Task: estimate the LDA result for Pca21 Y:HfO2 (6.25% Y on the cation sublattice, 1.56% compensating V_O on the O sublattice, dopants filling adjacent (001) cation planes in sequence) (crossing pathway (O through the cation planes, via Pbcm), uniform ferroelectric switching in a Hf30Y2O63 supercell at zero stress) (remark: not checked against measurements).
Answer: ferroelectric switching barrier 155.3 meV per formula unit, ΔE(reversed − initial), same dopant site occupancy -0.1 meV per formula unit and half of the polarisation reversal 2P_s along the c-axis 65.6 μC/cm2

Task: estimate the PBEsol result for polar orthorhombic (Pca21) Hf0.5Zr0.5O2 with Sr on 6.25% of the cation sites and compensating vacancies on 3.12% of the O sites ((111) film at -2% biaxial strain, one quasi-random Hf15Zr15Sr2O62 cell, uniform polarization reversal with oxygen crossing the cation planes, through Pbcm) (remark: not checked against measurements).
Answer: ferroelectric switching barrier 121.2 meV per formula unit, ΔE(reversed − initial), same dopant site occupancy 2.7 meV per formula unit and half of the polarisation reversal 2P_s along the c-axis 63.0 μC/cm2

Q: What does PBEsol give for polar o-HfO2 with 6.25% of the cations replaced by La and 1.56% of the O sites left vacant as compensation ((001) epitaxial film, +1% biaxial strain, alloy modeled by one Hf30La2O63 SQS, polarization reversal of 32 formula units along the lowest path found without constraints) (remark: not checked against measurements)?
A: The ferroelectric switching barrier is 32.6 meV per formula unit.

Task: estimate the LDA result for wurtzite AlN with 25% Ca and 25% Ge on the cation sublattice (stress-free, single Al24Ca12Ge12N48 special quasirandom structure, collective polarization reversal through the hexagonal-BN-like intermediate) (remark: not checked against measurements).
Answer: ferroelectric switching barrier 245.4 meV per formula unit, ΔE(reversed − initial), same dopant site occupancy 6.3 meV per formula unit and half of the polarisation reversal 2P_s along the c-axis 120.2 μC/cm2

Task: estimate the HSE06 on r²SCAN+rVV10 geometries result for cation-codoped polar orthorhombic Hf0.5Zr0.5O2 containing Sr (3.12% of cation sites) and W (3.12% of cation sites) (zero pressure, single Hf15Zr15SrWO64 SQS realization, uniform (no nucleation or domain walls) switching via Pbcm with through-plane O displacement past the cations) (remark: not checked against measurements).
Answer: ferroelectric switching barrier 172.9 meV per formula unit

Task: estimate the r2SCAN result for wurtzite Al0.75Sc0.25N with Hf on 6.25% of the cation sites and compensating vacancies on 2.08% of the cation sites ((0001) film at +1% biaxial strain, one quasi-random Al32Sc12Hf3N48 cell, lowest unconstrained path found for polarization reversal in 48 formula units) (remark: not checked against measurements).
Answer: ferroelectric switching barrier 41.7 meV per formula unit

Task: estimate the r2SCAN result for wurtzite ZnO with Cd on 25% of the cation sites ((0001) film at +3% biaxial strain, one quasi-random Zn36Cd12O48 cell, uniform polarization reversal through the layered hexagonal structure) (remark: not checked against measurements).
Answer: ferroelectric switching barrier 104.2 meV per formula unit, ΔE(reversed − initial), same dopant site occupancy 0.7 meV per formula unit and half of the polarisation reversal 2P_s along the c-axis 64.7 μC/cm2

Q: What does HSE06 on r²SCAN+rVV10 geometries give for polar orthorhombic (Pca21) HfO2 with Ca on 6.25% of the cation sites and Ta on 12.5% of the cation sites (stress-free, one quasi-random Hf26Ta4Ca2O64 cell, uniform polarization reversal with the polar and spacer layers swapping roles) (remark: not checked against measurements; may be too low, as this method's own top may lie elsewhere)?
A: The ferroelectric switching barrier is 25.3 meV per formula unit.

Q: What does LDA give for polar orthorhombic (Pca21) Hf0.5Zr0.5O2 with Sn on 6.25% of the cation sites ((001) film at 0% biaxial strain, one quasi-random Hf15Zr15Sn2O64 cell, uniform polarization reversal through the tetragonal structure) (remark: not checked against measurements)?
A: The ferroelectric switching barrier is 57.8 meV per formula unit, the ΔE(reversed − initial), same dopant site occupancy is 1.1 meV per formula unit and the half of the polarisation reversal 2P_s along the c-axis is 55.4 μC/cm2.

Q: What does r²SCAN+rVV10 give for polar o-Hf0.5Zr0.5O2 with 6.25% of the cations replaced by Eu and 1.56% of the O sites left vacant as compensation (zero external stress, one special quasi-random Hf15Zr15Eu2O63 cell, domain-wall-free switching with interchange of the spacer and polar layers) (remark: not checked against measurements)?
A: The ferroelectric switching barrier is 49.1 meV per formula unit, the ΔE(reversed − initial), same dopant site occupancy is 19.9 meV per formula unit and the half of the polarisation reversal 2P_s along the c-axis is 48.3 μC/cm2.

Task: estimate the LDA result for polar orthorhombic (Pca21) HfO2 with Al on 6.25% of the cation sites and Mo on 3.12% of the cation sites (stress-free, one quasi-random Hf29Al2MoO64 cell, lowest unconstrained path found for polarization reversal in 32 formula units) (remark: not checked against measurements; the saddle is unconfirmed).
Answer: ferroelectric switching barrier 39.7 meV per formula unit

Q: What does PBEsol give for polar orthorhombic (Pca21) ZrO2 with Ba on 6.25% of the cation sites and Nb on 12.5% of the cation sites (stress-free, one quasi-random Zr26Nb4Ba2O64 cell, uniform polarization reversal with the polar and spacer layers swapping roles) (remark: not checked against measurements)?
A: The ferroelectric switching barrier is 32.9 meV per formula unit, the ΔE(reversed − initial), same dopant site occupancy is -6.8 meV per formula unit and the half of the polarisation reversal 2P_s along the c-axis is 49.7 μC/cm2.

Q: What does r²SCAN+rVV10 give for w-Zn0.67Mg0.33O with 4.17% Ti and 4.17% compensating vacancies on the cation sublattice (stress-free, single Zn28Mg16Ti2O48 special quasirandom structure, lowest-barrier path found without constraints for polarization reversal in 48 formula units) (remark: not checked against measurements)?
A: The ferroelectric switching barrier is 4.7 meV per formula unit.

Task: estimate the LDA result for polar o-HfO2 with 6.25% of the cations replaced by Gd and 1.56% of the O sites left vacant as compensation ((001) epitaxial film, -3% biaxial strain, alloy modeled by one Hf30Gd2O63 SQS, polarization reversal of 32 formula units along the lowest path found without constraints) (remark: not checked against measurements; the path passes a structure below both polar states).
Answer: ferroelectric switching barrier 26.2 meV per formula unit

Q: What does r²SCAN+rVV10 give for cation-codoped polar orthorhombic ZrO2 containing Mg (3.12% of cation sites) and W (3.12% of cation sites) (stress-free, one Zr30MgWO64 SQS, homogeneous ferroelectric reversal along the tetragonal-mediated path) (remark: not checked against measurements)?
A: The ferroelectric switching barrier is 37.6 meV per formula unit, the ΔE(reversed − initial), same dopant site occupancy is -1.3 meV per formula unit and the half of the polarisation reversal 2P_s along the c-axis is 52.9 μC/cm2.

Task: estimate the PBEsol result for cation-codoped polar orthorhombic HfO2 containing Mg (6.25% of cation sites) and Ta (12.5% of cation sites) (stress-free, single Hf26Ta4Mg2O64 special quasirandom structure, lowest-barrier path found without constraints for polarization reversal in 32 formula units) (remark: not checked against measurements; the saddle is unconfirmed).
Answer: ferroelectric switching barrier 53.6 meV per formula unit

Q: What does r²SCAN+rVV10 give for wurtzite Al0.67Sc0.33N with 4.17% Ca and 4.17% Hf on the cation sublattice (stress-free, single Al28Sc16Hf2Ca2N48 special quasirandom structure, collective polarization reversal through the hexagonal-BN-like intermediate) (remark: not checked against measurements)?
A: The ferroelectric switching barrier is 64.7 meV per formula unit, the ΔE(reversed − initial), same dopant site occupancy is 12.7 meV per formula unit and the half of the polarisation reversal 2P_s along the c-axis is 103.3 μC/cm2.

Q: What does HSE06 on r²SCAN+rVV10 geometries give for cation-codoped polar orthorhombic HfO2 containing Ca (6.25% of cation sites) and W (6.25% of cation sites) (stress-free, one Hf28Ca2W2O64 SQS, homogeneous ferroelectric reversal along the tetragonal-mediated path) (remark: not checked against measurements)?
A: The ferroelectric switching barrier is 40.1 meV per formula unit.

Q: What does HSE06 on r²SCAN+rVV10 geometries give for polar o-Hf0.5Zr0.5O2 with 6.25% of the cations replaced by Er and 1.56% of the O sites left vacant as compensation ((111) film, -2% biaxial strain, Hf15Zr15Er2O63 SQS cell, homogeneous polarization switching via Pbcm with O crossing the cation planes) (remark: not checked against measurements)?
A: The ferroelectric switching barrier is 163.5 meV per formula unit.

Q: What does PBEsol give for wz-ZnO with a cation-site Ca concentration of 8.33% ((0001) epitaxial film, -1% biaxial strain, alloy modeled by one Zn44Ca4O48 SQS, polarization reversal of 48 formula units along the lowest path found without constraints) (remark: not checked against measurements)?
A: The ferroelectric switching barrier is 53.9 meV per formula unit.

Q: What does LDA give for polar orthorhombic (Pca21) Hf0.5Zr0.5O2 with Ca on 3.12% of the cation sites and Ta on 6.25% of the cation sites (stress-free, one quasi-random Zr15Hf14Ta2CaO64 cell, uniform polarization reversal with oxygen crossing the cation planes, through Pbcm) (remark: not checked against measurements)?
A: The ferroelectric switching barrier is 144.2 meV per formula unit, the ΔE(reversed − initial), same dopant site occupancy is -0.4 meV per formula unit and the half of the polarisation reversal 2P_s along the c-axis is 66.5 μC/cm2.

Q: What does PBEsol give for cation-codoped polar orthorhombic HfO2 containing Y (6.25% of cation sites) and Nb (6.25% of cation sites) (ε = +2% (biaxial), (001) film, Hf28Y2Nb2O64 SQS supercell, uniform P reversal, spacer and polar layers trading places) (remark: not checked against measurements)?
A: The ferroelectric switching barrier is 11.3 meV per formula unit, the ΔE(reversed − initial), same dopant site occupancy is -1.5 meV per formula unit and the half of the polarisation reversal 2P_s along the c-axis is 46.1 μC/cm2.

Q: What does r²SCAN+rVV10 give for polar o-Hf0.5Zr0.5O2 with 3.12% of the cations replaced by Be and 1.56% of the O sites left vacant as compensation ((111) film, +2% biaxial strain, Zr16Hf15BeO63 SQS cell, homogeneous polarization switching via Pbcm with O crossing the cation planes) (remark: not checked against measurements)?
A: The ferroelectric switching barrier is 159.0 meV per formula unit, the ΔE(reversed − initial), same dopant site occupancy is 2.9 meV per formula unit, the half of the polarisation reversal 2P_s along the c-axis is 75.2 μC/cm2 and the out-of-plane Ps is 42.7 μC/cm2.

Q: What does PBEsol give for wurtzite AlN with 8.33% Ca and 8.33% Hf on the cation sublattice ((0001) epitaxial film, +3% biaxial strain, alloy modeled by one Al40Ca4Hf4N48 SQS, polarization reversal of 48 formula units along the lowest path found without constraints) (remark: not checked against measurements)?
A: The ferroelectric switching barrier is 56.8 meV per formula unit.

Task: estimate the HSE06 on r²SCAN+rVV10 geometries result for wurtzite GaN with Mg on 16.7% of the cation sites and Ti on 16.7% of the cation sites ((0001) film at -2% biaxial strain, one quasi-random Ga32Mg8Ti8N48 cell, uniform polarization reversal through the layered hexagonal structure) (remark: not checked against measurements).
Answer: ferroelectric switching barrier 497.5 meV per formula unit

Q: What does HSE06 on r²SCAN+rVV10 geometries give for polar o-HfO2 with 12.5% of the cations replaced by Al and 3.12% of the O sites left vacant as compensation (Hf28Al4O62 SQS (one configuration), (111) film strained biaxially by -2%, collective polarization reversal, o-t-o path) (remark: not checked against measurements; a more distorted form of the stress-free polar phase is lower; the path passes a structure below both polar states; the tetragonal structure is distorted)?
A: The ferroelectric switching barrier is 7.4 meV per formula unit.

Q: What does PBEsol give for cation-codoped polar orthorhombic ZrO2 containing Al (6.25% of cation sites) and Ta (6.25% of cation sites) (Zr28Al2Ta2O64 SQS (one configuration), (001) film strained biaxially by 0%, collective polarization reversal, o-t-o path) (remark: not checked against measurements)?
A: The ferroelectric switching barrier is 29.2 meV per formula unit, the ΔE(reversed − initial), same dopant site occupancy is 2.8 meV per formula unit and the half of the polarisation reversal 2P_s along the c-axis is 48.3 μC/cm2.

Task: estimate the LDA result for cation-codoped polar orthorhombic Hf0.5Zr0.5O2 containing La (6.25% of cation sites) and Ta (6.25% of cation sites) (ε = +2% (biaxial), (001) film, Hf14Zr14La2Ta2O64 SQS supercell, uniform P reversal, spacer and polar layers trading places) (remark: not checked against measurements).
Answer: ferroelectric switching barrier 22.2 meV per formula unit, ΔE(reversed − initial), same dopant site occupancy -4.2 meV per formula unit and half of the polarisation reversal 2P_s along the c-axis 47.8 μC/cm2

Task: estimate the HSE06 on r²SCAN+rVV10 geometries result for cation-codoped polar orthorhombic Hf0.5Zr0.5O2 containing Sc (12.5% of cation sites) and W (6.25% of cation sites) (zero pressure, single Hf13Zr13Sc4W2O64 SQS realization, uniform (no nucleation or domain walls) switching via Pbcm with through-plane O displacement past the cations) (remark: not checked against measurements).
Answer: ferroelectric switching barrier 193.4 meV per formula unit

Task: estimate the LDA result for anion-doped polar o-ZrO2 with 3.12% of the anion sites occupied by N and 1.56% of the O sites vacant as charge compensation ((001) film, 0% biaxial, Zr32O61N2 cell, coherent reversal (tetragonal pathway)) (remark: not checked against measurements).
Answer: ferroelectric switching barrier 31.0 meV per formula unit, ΔE(reversed − initial), same dopant site occupancy 12.2 meV per formula unit and half of the polarisation reversal 2P_s along the c-axis 51.4 μC/cm2

Task: estimate the PBEsol result for non-centrosymmetric orthorhombic Pca21 HfO2 with S on 6.25% of the anion positions (Hf32O60S4 cell relaxed to zero stress, P reversal in 32 f.u., lowest-energy path obtained with no constraints imposed) (remark: not checked against measurements).
Answer: ferroelectric switching barrier 27.6 meV per formula unit

Task: estimate the r2SCAN result for polar o-HfO2 with 6.25% of the cations replaced by Nd and 1.56% of the O sites left vacant as compensation ((111) epitaxial film, 0% biaxial strain, alloy modeled by one Hf30Nd2O63 SQS, polarization reversal of 32 formula units along the lowest path found without constraints) (remark: not checked against measurements).
Answer: ferroelectric switching barrier 53.1 meV per formula unit